1. PbZrBa₂O₆ [I4/m], +0.8% biaxial strain in the (001) plane: PBEsol out-of-plane strain normal to (001) -0.544 %
2. CuRu₄Ta₂Ti₃ [P4mm], +0.8% biaxial strain in the (001) plane: PBEsol out-of-plane strain normal to (001) -0.745 %
3. Cu2Sb-type Fe₂As, -0.75% biaxial strain in the (001) plane: PBE out-of-plane strain normal to (001) 0.596 %
4. Mn3NiN [P-4m2], +1.2% biaxial strain in the (001) plane: PBEsol out-of-plane strain normal to (001) -0.591 %
5. AlIn₂Sb₃ [I4̄m2], +0.5% biaxial strain in the (001) plane: r2SCAN out-of-plane strain normal to (001) -0.525 %
6. PtTiSiGe [Pmc2₁], +4.5% biaxial strain in the (001) plane: r2SCAN out-of-plane strain normal to (001) -4.647 %
7. SnLiCsN₂ [P4̄m2], +1% biaxial strain in the (001) plane: PBEsol out-of-plane strain normal to (001) -0.652 %
8. HfO₂ [P4₂/nmc], +2.25% biaxial strain in the (001) plane: LDA out-of-plane strain normal to (001) -0.866 %
9. Li2ZnSnSe4 [I-4], -1% biaxial strain in the (001) plane: PBE out-of-plane strain normal to (001) 1.186 %
10. Sr2AsH [P4/mmm], -2% biaxial strain in the (001) plane: PBE out-of-plane strain normal to (001) 0.421 %
11. Ni₃Fe₂Mn [P4/mmm], -0.5% biaxial strain in the (001) plane: PBEsol out-of-plane strain normal to (001) 0.499 %
12. Sc2InN3 [I4/mmm], -1% biaxial strain in the (001) plane: PBE out-of-plane strain normal to (001) 0.798 %
13. Mg4SSeTe2 [P-42m], +0.5% biaxial strain in the (001) plane: PBEsol out-of-plane strain normal to (001) -0.758 %
14. Ir2Cu [I4/mcm], +1% biaxial strain in the (001) plane: PBEsol out-of-plane strain normal to (001) -0.980 %
15. ScMgS₂I [I4̄m2], +1.5% biaxial strain in the (001) plane: r2SCAN out-of-plane strain normal to (001) -1.607 %
16. K2NiF4-type SnBa₂O₄, -1.5% biaxial strain in the (001) plane: PBEsol out-of-plane strain normal to (001) 1.062 %
17. Ni₂LiNaO₄ [C2/m], +2% biaxial strain in the (001) plane: PBE out-of-plane strain normal to (001) -2.025 %
18. In₅As₃Sb₂ [I4̄m2], -1.6% biaxial strain in the (001) plane: PBEsol out-of-plane strain normal to (001) 1.785 %
19. PtNiCu6 [P4/mmm], +1.5% biaxial strain in the (001) plane: PBE out-of-plane strain normal to (001) -2.280 %
20. SrNi2As2 [I4/mmm], -1.2% biaxial strain in the (001) plane: PBE out-of-plane strain normal to (001) 1.974 %
21. Al₂AgCuSe₄ [I4̄], +2% biaxial strain in the (001) plane: PBEsol out-of-plane strain normal to (001) -2.739 %
22. InSc₂YN₄ [P4mm], -1.5% biaxial strain in the (001) plane: PBEsol out-of-plane strain normal to (001) 1.456 %
23. CrN [I4/mmm], +1% biaxial strain in the (001) plane: PBEsol out-of-plane strain normal to (001) -0.280 %
24. Ni₂FeBe [P4/mmm], +1.5% biaxial strain in the (001) plane: PBE out-of-plane strain normal to (001) -1.665 %